Simulation summary

The reaction C2H3O2* + H2O → AcOH + OH* at a full inhibitor layer of acetic acid (bound by AcOH → C2H3O2* + ½ H2; 6.8 per nm²) on clean cobalt (0001) surface (at a gas pressure of 10 Pa, in a 1.47 nm² simulation cell) was studied in transition-state theory on rev-vdW-DF2//r²SCAN+rVV10 (remark: r2SCAN+rVV10 missed its lab check on layers' densities and losses; an upper limit; from a constrained structure, not a true saddle; other bonds change too; with estimated vibrations), where its log10 of the net rate per site in s⁻¹, ignoring competing reactions (150 °C) equals 1.9, its log10 of the net rate per site in s⁻¹, ignoring competing reactions (250 °C) equals 2.2, its log10 of the net rate per site in s⁻¹, ignoring competing reactions (350 °C) equals 2.4 and its log10 of the net rate per site in s⁻¹, ignoring competing reactions (450 °C) equals 2.5.
Within transition-state theory on r²SCAN+rVV10, H2 adsorbed on non-crystalline Ta2O5 with 4.7 OH groups per square nanometre and Mo(=NtBu)2(NMe2) grafted onto O by dimethylamine elimination between Mo(=NtBu)2(NMe2)2 and a surface O-H group (cell footprint 1.27 nm²) (remark: not checked against measurements; one patch of a glass that a learned potential made; the reference surface relaxed to a lower form; the slab has a lower form) is found to have a log10 of the rate constant of molecular desorption in s⁻¹ (350 °C) of 13.0 and a log10 of the rate constant of molecular desorption in s⁻¹ (450 °C) of 12.9.
Within transition-state theory on rev-vdW-DF2//r²SCAN+rVV10, H2O adsorbed on a full inhibitor layer of 3-hexyne (bound by hexyne + H* → C6H11*; 2.7 per nm²) on amorphous MoO3 with 4.1 OH per nm² (a model of molybdenum's native oxide) (1.46 nm² cell) (remark: r2SCAN+rVV10 missed its lab check on layers' densities and losses; one patch of a glass that a learned potential made) is found to have a Arrhenius activation energy of molecular desorption (250 °C) of 0.70 eV, a log10 of the rate constant of molecular desorption in s⁻¹ (150 °C) of 8.2, a log10 of the rate constant of molecular desorption in s⁻¹ (250 °C) of 9.8, a log10 of the rate constant of molecular desorption in s⁻¹ (350 °C) of 10.9 and a log10 of the rate constant of molecular desorption in s⁻¹ (450 °C) of 11.6.
Within transition-state theory on optB88-vdW//r²SCAN+rVV10, the reaction Ru(tmm)(CO)3 → Ru(tmm)(CO)2* + CO* (Ru(tmm)(CO)3 = tricarbonyl(trimethylenemethane)ruthenium) at a full inhibitor layer of butanethiol (bound by BuSH → C4H9S* + H*; 2.5 per nm²) on bare TiC(100) slab (at a gas pressure of 10 Pa, in a 1.21 nm² simulation cell) (remark: not checked against measurements; an unconfirmed saddle; with estimated vibrations) is found to have a Arrhenius activation energy of the reaction from the adsorbed state (250 °C) of 0.73 eV, a log10 of the rate constant of the reaction from the adsorbed state in s⁻¹ (250 °C) of 3.7, a log10 of the reverse rate constant in s⁻¹ (250 °C) of 6.8 and a log10 of the forward rate per site in s⁻¹, ignoring the reverse reaction (250 °C) of -3.1.